When CsRbLi2Se2 (P4mm) is calculated with r²SCAN+D3(BJ)-ATM, the harmonic mean of the directional hole effective masses is 0.965 m_0.
When In2AlP2As (P3m1) is calculated with PBEsol, the harmonic mean of the directional hole effective masses is 0.165 m_0, the Hill-averaged shear modulus GH is 34.22 GPa, the Young's modulus (Voigt–Reuss–Hill average) is 87.99 GPa, the single-crystal elastic constant C11 is 121.3 GPa and the single-crystal elastic constant C12 is 45.81 GPa.
We ran r2SCAN on HfSiGe2O8 (P2/m) and found that its harmonic mean of the directional hole effective masses is 1.688 m_0.
We ran r²SCAN+D4 on AlB2P2As (I-4m2) and found that its harmonic mean of the directional hole effective masses is 0.286 m_0.
We ran PBEsol on MgAlGaSnAs4 (I-4) and found that its harmonic mean of the directional hole effective masses is 0.139 m_0, its Hill-averaged shear modulus GH is 28.98 GPa, its Young's modulus (Voigt–Reuss–Hill average) is 74.89 GPa, its Γ-point frequency of the computational cell's topmost phonon branch is 328.8 cm-1, its ΔE_mix vs. I-42m MgGa2SnAs4 and I-42m MgAl2SnAs4 is 1.320 meV/atom and its Poisson's ratio νH in the Hill approximation is 0.292.
We ran r²SCAN+rVV10 on AlSc2In3N6 (P3m1) (remark: doubtful) and found that its harmonic mean of the directional hole effective masses is 0.576 m_0.
When BeMn3Se4 (Cm) is calculated with HSEsol (remark: doubtful), the harmonic mean of the directional hole effective masses is 0.951 m_0.
When MgHgZn2Te4 (R3m) is calculated with PBEsol, the harmonic mean of the directional hole effective masses is 0.161 m_0, the Hill-averaged shear modulus GH is 16.44 GPa, the Young's modulus (Voigt–Reuss–Hill average) is 43.77 GPa, the single-crystal elastic constant C11 is 66.92 GPa and the single-crystal elastic constant C12 is 33.26 GPa.